DFT results

Σ51 (551)[1-10] symmetric tilt grain boundary in rock-salt MgO by GGA-PBEsol (remark: from thin grains and few k-points, so it can be tenths of an eV off; a lower structure may exist) => energy of the highest occupied state relative to the bulk valence-band top 0.11 eV, lowest unoccupied level relative to the bulk CBM -1.19 eV
polar orthorhombic (Pca21) ZrO2 with Ce on 6.25% of the cation sites, (001) film at -3% biaxial strain, one quasi-random Zr30Ce2O64 cell, lowest unconstrained path found for polarization reversal in 32 formula units by HSE06 on r²SCAN+rVV10 geometries => computed electronic band gap (at the transition state) 4.1 eV
α-cristobalite SiO$_2$(101) (4.9 single silanols/nm²), ordered monolayer of the silanetriol C12H28O3Si (O-H* + R-Si(OH)3 → O-Si(OH)2R* + H2O, R = dodecyl) by optB88-vdW on rev-vdW-DF2 geometries (remark: this kind of calculation missed its lab check; the silanes aren't cross-linked) => surface coverage giving the lowest energy per molecule, out of 2.45 and 4.9 4.90 molecules/nm²
gaseous Nb(OEt), name: ethoxoniobium by ωB97M-V//ωB97X-D3(BJ) => Nb-centred 5s character of the orbital holding the additional electron in the structurally relaxed anion 87 %, proportion of the added electron's orbital lying outside the occupied shells of the free atoms at the optimized anion geometry 9 %, rms radius of the anion orbital holding the extra electron after geometry relaxation 2.8 Å